Computed values

We ran LDA on a two-dimensional crystal of 1T-SnSSe (3 ML) (remark: doubtful) and found that its ionization potential is 6.57 eV.
When the (11-20) ordered Sn0.75Ge0.25 surface (P3m1, No. 156) (6.8 Å thick hydrogen-passivated film) is calculated with PBE, the ionization potential is 4.99 eV.